At the GGA-PBEsol level, Sn_In in Mg7In (space group Fm-3m) (1 in 8) (remark: doubtful) shows an energy of substitution of -0.17 eV.
At the BEEF-vdW level, the (100) face of NbTe4 (niobium tetratelluride) (space group P4/mcc) (13.0 Å film) shows a work function of 5.02 eV.
At the DFT-LDA level, Au4SiSb11Se12 (space group Cm) shows a mean density of states in a window of roughly ±0.4 eV centred on EF of 0.348 states/eV per atom.
According to HSE, Sn2InSbTe5 (space group Cmc21) has a calculated smallest valence-to-conduction band gap at the same k-point of 1.338 eV.
At the DFT-LDA level, the (110) face of NbAu4Ag (space group P4/mmm) (4.1 Å film) shows a work function of 5.06 eV.
According to GGA-PBEsol, neutral v_O (site 5 of 5) in Fe2B2O5 (iron pyroborate) (space group P-1) (36-atom cell) has a mean density of states in a window of roughly ±0.4 eV centred on EF of 0.249 states/eV per atom, a spin polarization ratio near the Fermi energy of -99.85 %, a total spin magnetic moment of the cell of 32 Bohr magnetons and a maximum local spin moment of 3.480 Bohr magnetons.
At the vdW-DF-C09 level, the (001) face of RhAg8 (space group I4/mmm) (4.1 Å film) (remark: doubtful: it includes the strain energy of another functional's geometry) shows a surface formation energy of 1.58 J/m².
According to r²SCAN, Sn_Ge (next to 2 Co and 4 Fe) in Fe5CoGe6 (space group P2/m) (1 in 12) (remark: doubtful: the cells may be in different spin or electronic states, so their differences needn't come from the stated change) has a mean density of states in a window of roughly ±0.4 eV centred on EF of 0.597 states/eV per atom, a spin polarization ratio near the Fermi energy of -18.34 %, a total spin magnetic moment of the cell of 25.8 Bohr magnetons and a maximum local spin moment of 2.514 Bohr magnetons.
According to r²SCAN, the (001) surface of Ga4SiO8 (space group C2/m) (7.5 Å film) has a valence band maximum below the vacuum level of 6.95 eV.
At the HISS level, the (110) face of NbPt2 (space group I4/mmm) (4.8 Å film) shows a calculated bandgap of 0.00 eV.
According to HSE, the (10-10) face of Cd6Se5Te (space group P31m) (13.1 Å film) has a valence band maximum below the vacuum level of 6.24 eV.
At the HSEsol level, neutral Zr_Al in L12 zirconium trialuminide (32-atom cell) shows a mean density of states in a window of roughly ±0.4 eV centred on EF of 0.339 states/eV per atom.
According to GGA-PBEsol, the (010) face of CaZrO3 (calcium zirconate) (space group Cmcm) (20.7 Å film) has a surface formation energy of 1.58 J/m².
According to HSE, the (10-10) face of Tl2ZrF6 (space group P-3m1) (21.0 Å film) has a surface formation energy of 0.10 J/m².
At the HSE level, In2AlAs2Sb (space group Cm) shows a shortest interatomic contact of 2.457 Å.
According to r²SCAN, a neutral Cr vacancy in CrFe4Ir (space group F-43m) (24-atom cell, from the pure elements) (remark: doubtful: it includes the strain energy of another functional's geometry) has a formation enthalpy of 1.80 eV.
At the GGA-PBEsol level, La substituting for Y (site 2 of 4) in Ba3Y4O9 (space group R3) (1 in 8) shows a lattice parameter along the a axis of 6.084 Å, a cell parameter along the c axis of 25.44 Å, an average bond length at the dopant site (6 nearest neighbors) of 2.427 Å and a volumetric strain based on volume per atom of 1.799 %.
According to GGA-PBEsol, Br_Cl in Ba3Tm2O5Cl2 (space group I4/mmm) (1 in 4) has a total spin magnetic moment of the cell of 8 Bohr magnetons and a maximum local spin moment of 1.815 Bohr magnetons.
According to GGA-PBEsol, Ti3Cu2Al4 (space group C2/m) has a lowest zone-center optical phonon frequency (negative if imaginary) of 104.8 1/cm.
At the HSE level, the (100) surface of RaSr2F6 (space group I4/mmm) (8.4 Å film) shows a calculated smallest valence-to-conduction band gap at the same k-point of 7.096 eV.
At the DFT-LDA level, Ca2MgCu4Si3 (space group P-4m2) shows a mean density of states in a window of roughly ±0.4 eV centred on EF of 0.394 states/eV per atom.
According to r²SCAN+rVV10, the (110) face of Sr4Mg3Al (space group P4/mmm) (8.6 Å film) (remark: doubtful: it includes the strain energy of another functional's geometry) has a surface formation energy of 0.64 J/m².
At the HSE level, the (111) face of vacancy-ordered double perovskite rubidium hexachlorozirconate (space group Fm-3m) (17.5 Å film) shows a calculated smallest valence-to-conduction band gap at the same k-point of 5.059 eV.
According to GGA-PBEsol, TaRh2Ni (space group I4/mmm) has a volume per atom of 13.7 Å³/atom.